* SrCaBi2O6 (R3), -0.75% biaxial strain in the (10-10) plane: r²SCAN total energy per atom referenced to zero strain 0.717 meV/atom, ⟨σ∥⟩ (tension positive) -1.023 GPa
* 3C-SiC, [110]–[001] shear strain: +1.5%: LDA total energy per atom referenced to zero strain 1.808 meV/atom, shearing stress (τ) 3.816 GPa
* ordered In0.5Al0.5P (P3m1, #156), (0001) biaxial strain, ε = +3%: PET-MAD-S 1.6+D3(BJ) (machine-learned potential) total energy per atom referenced to zero strain 19.87 meV/atom, ⟨σ∥⟩ (tension positive) 4.508 GPa
* lithium thallium chloride LiTlCl2 (Cmcm, #63), (010) biaxial strain, ε = +1.5%: r²SCAN total energy per atom referenced to zero strain 0.943 meV/atom, ⟨σ∥⟩ (tension positive) 0.386 GPa
* Ba2Bi2O2S3 (C2/m, #12), (100) biaxial strain, ε = -0.75%: optB88-vdW total energy per atom referenced to zero strain 0.690 meV/atom, ⟨σ∥⟩ (tension positive) -0.577 GPa
* Hg6ZnS2Se5 (R3m, #160), [0001]–[1-100] shear strain: +3.38%: PET-MAD-S 1.6 (machine-learned potential) total energy per atom referenced to zero strain 1.289 meV/atom, shearing stress (τ) 0.434 GPa
* geikielite (MgTiO3), -3.6% axial strain in the [1-100] direction: PBEsol total energy per atom referenced to zero strain 10.87 meV/atom, uniaxial stress (tension positive) -9.486 GPa
* SrCO3 (R3m, #160), (11-20) biaxial strain, ε = -2.25%: r²SCAN total energy per atom referenced to zero strain 5.697 meV/atom, ⟨σ∥⟩ (tension positive) -2.909 GPa